Computed values

Crystal & Symmetry & System & Method & Remark & Result & lab value \\
\hline
IrAl(11$\bar{2}$0) surface & No. 166 & 8.4 Å film & DFT-LDA & - & E$_{surf}$ 2.42 J/m² & - \\
NiFe & P-6m2 & - & DFT-LDA & - & density of states within about 0.2 eV of the Fermi energy 1.148 states/eV per atom; average Fermi velocity 2.852 10⁵ m/s; spin polarization near the Fermi level -27.56 %; maximum site-projected spin moment 2.176 Bohr magnetons & Fe0.5Ni0.5 (alloy, Fm-3m): ordered moment 2.6 μB (for Fe, neutron diffraction and magnetometry) \\
In$_4$TeSe$_2$S & No. 156 & neutral antisite Se on the Te sublattice (SeTe) (site 2 of 2), 48-atom cell & HSE06@PBE & - & calculated largest energy gap near the Fermi level 0.729 eV; calculated electronic gap between occupied and empty levels 0.729 eV & - \\
In$_2$Sr & - & slab cut parallel to the (10$\bar{1}$0) plane, about 9 Å thick, with Bi for the outermost In & GGA-PBE & doubtful & density of states within about 0.2 eV of the Fermi energy 0.355 states/eV per atom & - \\
β-tin silicon & - & neutral interstitial N atom (N$_\text{i}$), 32-atom cell, from the pure elements & PBE+D3(BJ) & doubtful: it includes the strain energy of another functional's geometry & formation enthalpy 0.15 eV & - \\
ZnSnSb$_2$ (zinc tin antimonide) & No. 122 & (110)-oriented surface, 4.4 Å film & HSEsol & - & E$_{vac}$ − E$_{CBM}$ 4.23 eV & - \\
Ru$_3$WO$_8$ & No. 47 & - & r2SCAN meta-GGA & - & a 3.069 Å; b lattice parameter 6.443 Å; unit-cell edge length c 6.507 Å & - \\
Sn2CGe & Pmn21 & N substituting for C, 1 in 8 & r2SCAN meta-GGA & doubtful: it includes the strain energy of another functional's geometry & energy of substitution -0.49 eV & - \\
rock-salt lead telluride & - & Te-site As (AsTe), 1 in 16 & GGA-PBEsol & doubtful & energy of substitution 1.16 eV & - \\
InAl$_5$Sb$_6$(10$\bar{1}$0) surface & No. 157 & 13.1 Å film & PBE+D4 & - & IP 4.88 eV & - \\
wurtzite zinc selenide(11$\bar{2}$0) surface & No. 186 & 7.9 Å film & PET-OMAD-S+D3(BJ) (machine-learned potential) & - & E$_{surf}$ 0.62 J/m² & ZnSe (F-43m): surface energy 0.6 J/m² ((110) face, fracture energy, fracture experiments) \\
Al$_3$In$_5$P$_2$Sb$_6$ & No. 6 & neutral antisite In on the Sb sublattice (InSb) (site 4 of 6), 32-atom cell & GGA-PBEsol & doubtful & net spin magnetic moment per cell 0.149 Bohr magnetons; maximum site-projected spin moment 0.009 Bohr magnetons & - \\